surface-hydroxylated m-ZrO2(-111) (4.5 OH_br/nm²), Si atom (bonded to O and 3 C) of intact adsorbed SiMe3(OMe), adsorption density 0.75 nm⁻²
functional: HSE06 ΔSCF on r²SCAN+rVV10 geometries
remark: its lab check passed, but had no case like this; a bond of the surface opens
Si 2p3/2 core ionization energy (relative to the vacuum level of the surface with no adsorbate, calibrated using one experimental peak): 106.20 eV

wurtzite gallium nitride (space group P63mc), Fe–N complex (Fe_Ga–N_i), net spin moment: 4 μB for charge +2, 3 μB for charge +1
functional: HSE06 hybrid DFT
remark: may be a broken-symmetry spin state; such values missed their lab check
PL FWHM (0 K, electron capture, initial charge +2): 0.48 eV

amorphous gallium zinc oxide with an atomic Ga:Zn ratio of 1:2, O atom (bonded to 1 Ga and 3 Zn; 2.88 Å from the defect) at interstitial H (charge -1; as a hydroxyl; nearest metals Ga at 2.3 Å, Zn at 2.4 Å, Zn at 2.6 Å, Zn at 2.7 Å and Zn at 3.0 Å)
functional: LAK on r²SCAN geometries
remark: such values missed their lab check; a learned potential made the glass; metals trap two of the electrons, and in HSE06 such forms are almost never as stable as charge +1; includes a lasting rearrangement of the glass
NQCC C_Q for ¹⁷O: -2.81 MHz

the reaction NbCl5* + H* → NbCl4* + HCl* on Si-terminated NbSi2(10-12) precovered with 9.8 H per nm², 1.53 nm² cell
functional: r²SCAN+rVV10//rev-vdW-DF2
remark: the same calculation in rev-vdW-DF2 missed its lab check on clean surfaces' barriers; the surface itself rearranges; the layer rearranges into a higher form than its reference, and a lower one may exist
energy barrier measured from the isolated adsorbed reactants: 1.78 eV
transition-state energy relative to that on the clean surface, both referenced to the gas phase: 1.00 eV

an O vacancy with added H and F near the interface of amorphous SiO2 on amorphous InGaZnO4, 5.6 Å into the amorphous SiO2 from interface 1
functional: HISS
remark: one site in one model; a lower state of another sort isn't counted; not checked against measurements
binding energy of H and F relative to the free atoms (positive = bound), charge +2 in initial and final configurations: 8.04 eV
H + F binding energy vs. free atoms, positive when bound, EF at the a-InGaZnO4 VBM: 8.04 eV
Eb relative to isolated H and F atoms, one each (Eb > 0 if bound), EF at midgap of a-InGaZnO4: 8.04 eV
binding energy relative to a free H atom and a free F atom (positive if bound), Fermi level at the CBM of amorphous InGaZnO4: 8.04 eV

amorphous indium zinc oxide with an atomic In:Zn ratio of 1:1, O atom (bonded to 1 In and 3 Zn; 2.55 Å from the defect) at interstitial H (charge -1; as a hydroxyl; nearest metals In at 2.2 Å, Zn at 2.3 Å, Zn at 2.3 Å, Zn at 2.5 Å and Zn at 2.8 Å)
functional: HSE06 on r²SCAN geometries
remark: such values missed their lab check; a learned potential made the glass; it may ionize in a larger cell; metals trap two of the electrons, and in HSE06 such forms are almost never as stable as charge +1
NQCC C_Q for ¹⁷O: 2.17 MHz

originally bare NbN(100) in which 1.3 N per nm² were replaced by 3 Cl apiece, 0.78 nm² supercell
functional: r²SCAN+rVV10
⟨q_Bader⟩ before modification, surface Nb sites taking up 1 added Cl: 1.81 e
mean net atomic charge (Bader) after modification, surface Nb with 1 added Cl neighbours: 1.88 e
mean interatomic distance, prior to modification, along the Nb–N back bonds that stay intact, for surface Nb binding 1 added Cl: 2.188 Å
dbb(Nb–N), mean over intact back bonds, after modification, surface Nb bonded to 1 added Cl: 2.196 Å

polar orthorhombic hafnium oxide (space group Pca21), F–La complex (FO–LaHf), charge +1, spin 1/2, on the O site with 3 Hf at a mean 2.10 Å, about C1 symmetry, nucleus: O with 1 O at 2.07 Å and 4 Hf at 2.19 to 2.33 Å, 2.07 Å from the atom with the most spin
functional: r²SCAN on HSE06 geometries
remark: a lower, rearranged state exists; the electron may be partly the host's own
¹⁷O quadrupolar coupling constant CQ: -5.90 MHz
spin density integrated over the atom's Voronoi cell: 0.382 electrons

Hf(NH3)F* → HfF* + NH3* on Hf/N-terminated HfN(100)
functional: harmonic transition-state theory on RPBE//rev-vdW-DF2
log10(kf/s⁻¹) at 200 °C: 3.1
log10(kf/s⁻¹) at 300 °C: 4.8
log10(kf/s⁻¹) at 400 °C: 6.1
log10(k_rev/s⁻¹) at 300 °C, per site at unit coverages: 3.6

O vacancy holding one H in amorphous In-Ga oxide (In:Ga = 1:2)
functional: HSE06 (relaxed in HSE06)
remark: a learned potential made the glass; not checked against measurements; leaves out levels buried in the valence band; some of its traps are shallow in r2SCAN, and may ionise in a larger cell
inter-site standard deviation of the occupied defect-state Kohn-Sham eigenvalue, charge -1: 0.30 eV

Si(OEt)4 adsorbed on chlorinated rutile TiO2(110), with 2.6 terminal Cl and 2.6 bridging Cl per nm², undissociated, 0.87 molecules/nm²
functional: r²SCAN+rVV10
d_min(H_ads-Ti_surf): 2.50 Å
largest Si-O bond length change upon adsorption: 0.044 Å
largest C-O bond length change upon adsorption: 0.020 Å

gaseous RuH(CO)3, name: tricarbonylhydridoruthenium
functional: binary-encounter-Bethe (BEB) theory on Hartree-Fock orbitals with an ωB97M-V threshold
remark: not checked against measurements
total electron-impact ionization cross section Q_ion(10 eV): 0.0621 Å²

bare diamond(100), with symmetric dimers (2×1), surface C atom (bonded to 3 C, and to C of the adsorbate; level with the adsorbate-free surface's top heavy atom) beside reacted acetic acid (split into C2H3O2 (on C) and H (on C)), coverage 0.99 per nm²
functional: r²SCAN+rVV10
remark: other products may be lower
shortest C–C bond: 1.49 Å
largest bond length d(C–C): 1.56 Å
C–C bond length to the adsorbate: 1.54 Å

isolated iodine adatom on an unsupported 2H-MoTe2 monolayer
functional: dielectric-dependent range-separated hybrid r²SCAN
remark: such values missed their lab check
transition level ε(+1/0) measured from the VBM: 0.33 eV
transition level ε(+1/0) measured down from the CBM: 1.58 eV
charge-state transition energy E(+1/0) on the absolute vacuum scale: -5.07 eV
transition level ε(0/-1) measured from the VBM: 0.98 eV
transition level ε(0/-1) measured down from the CBM: 0.92 eV
charge-state transition energy E(0/-1) on the absolute vacuum scale: -4.42 eV

rhodium (space group Fm-3m), decohesion at a (111) layer of tantalum atoms substituting for rhodium, Ta coverage 4.0 atoms nm⁻² or 1 per 4 primitive 1×1 cells, no net cell charge, cleavage through a 2.19 Å interlayer gap
functional: PBEsol on rescaled r²SCAN geometries
remark: not checked against measurements; may be of another magnetic state
change in work of separation per Ta solute atom vs. the undoped crystal, without surface relaxation: 0.48 eV
σ_max of the rigid traction–separation curve (estimated at the r²SCAN peak position): 38.6 GPa
relative change in peak traction compared with the pure crystal, estimated at the r2SCAN peak opening: 2.0 %

clean, distorted cubic TaN(100) surface, O atom (bonded to C and Si, and to Ta of the surface; O-C 1.44 Å, O-Si 1.70 Å, O-surface Ta 2.23 Å) of intact adsorbed Si(OEt)4, adsorption density 0.65 nm⁻²
functional: r²SCAN ΔSCF on r²SCAN+rVV10 geometries
remark: not checked against measurements; the thin slab distorts; the surface is metastable, as it has a lower form; the slab is probably too thin, so it may be 0.4 eV off
initial-state part of the O 1s shift (relative to O bonded to C and Si in gaseous Si(OEt)4, after adding the adsorbate-free surface's work function): 1.82 eV